Simulation summary

We ran r2SCAN on polar orthorhombic (Pca21) HfO₂ with Sr on 6.25% of the cation sites and compensating vacancies on 3.12% of the O sites ((111) film at 0% biaxial strain, one quasi-random Hf30Sr2O62 cell, uniform polarization reversal with the polar and spacer layers swapping roles) (remark: the same calculation in r2SCAN+rVV10 missed its lab check; real films switch at far lower fields) and found that its Ec,int from the path's maximum slope, forward direction is 8.3 MV/cm and its intrinsic coercive field from the maximum slope of the switching path, backward is 3.9 MV/cm.
When Ba/Nb co-substituted Pca2₁ ZrO₂ (Ba on 3.12% of cation sites, Nb on 6.25% of cation sites) (stress-free, one quasi-random Zr29Nb2BaO64 cell, uniform polarization reversal with oxygen crossing the cation planes, through Pbcm) is calculated with r²SCAN+rVV10 (remark: this method missed its lab check; real films switch at far lower fields), the Ec,int from the path's maximum slope, forward direction is 13.3 MV/cm and the intrinsic coercive field from the maximum slope of the switching path, backward is 14.1 MV/cm.
We ran PBEsol on polar orthorhombic (Pca21) ZrO2 with Sc on 9.38% of the cation sites and V on 9.38% of the cation sites (stress-free, one quasi-random Zr26Sc3V3O64 cell, uniform polarization reversal through the tetragonal structure) (remark: the same calculation in r2SCAN+rVV10 missed its lab check; real films switch at far lower fields) and found that its Ec,int from the path's maximum slope, forward direction is 6.2 MV/cm and its intrinsic coercive field from the maximum slope of the switching path, backward is 9.4 MV/cm.
We ran r²SCAN+rVV10 on polar orthorhombic (Pca21) Hf0.5Zr0.5O2 with Sr on 3.12% of the cation sites and W on 3.12% of the cation sites (stress-free, one quasi-random Hf15Zr15SrWO64 cell, uniform polarization reversal with the polar and spacer layers swapping roles) (remark: this method missed its lab check; real films switch at far lower fields) and found that its Ec,int from the path's maximum slope, forward direction is 10.6 MV/cm and its intrinsic coercive field from the maximum slope of the switching path, backward is 9.4 MV/cm.
We ran r²SCAN+rVV10 on Zn/W co-substituted Pca2₁ Hf₀.₅Zr₀.₅O₂ (Zn on 6.25% of cation sites, W on 6.25% of cation sites) (stress-free, one quasi-random Hf14Zr14Zn2W2O64 cell, uniform polarization reversal with oxygen crossing the cation planes, through Pbcm) (remark: this method missed its lab check; real films switch at far lower fields) and found that its Ec,int from the path's maximum slope, forward direction is 14.9 MV/cm and its intrinsic coercive field from the maximum slope of the switching path, backward is 13.9 MV/cm.
When wurtzite AlN with Y on 16.7% of the cation sites, with the dopants filling whole columns along c (stress-free, Al40Y8N48 cell, uniform polarization reversal through the layered hexagonal structure) is calculated with r²SCAN+rVV10 (remark: this method missed its lab check; real films switch at far lower fields), the Ec,int from the path's maximum slope, forward direction is 33.2 MV/cm and the intrinsic coercive field from the maximum slope of the switching path, backward is 33.2 MV/cm.
When wurtzite-structure GaN containing 16.7 at.% zinc and 16.7 at.% zirconium relative to total cations ((0001) film at +2% biaxial strain, one quasi-random Ga32Zn8Zr8N48 cell, uniform polarization reversal through the layered hexagonal structure) is calculated with r²SCAN+rVV10 (remark: this method missed its lab check; real films switch at far lower fields), the Ec,int from the path's maximum slope, forward direction is 24.2 MV/cm and the intrinsic coercive field from the maximum slope of the switching path, backward is 24.0 MV/cm.
When wurtzite-structure AlN containing 16.7 at.% magnesium and 16.7 at.% silicon relative to total cations ((0001) film at -2% biaxial strain, one quasi-random Al32Mg8Si8N48 cell, uniform polarization reversal through the layered hexagonal structure) is calculated with LDA (remark: the same calculation in r2SCAN+rVV10 missed its lab check; real films switch at far lower fields), the Ec,int from the path's maximum slope, forward direction is 45.4 MV/cm and the intrinsic coercive field from the maximum slope of the switching path, backward is 45.4 MV/cm.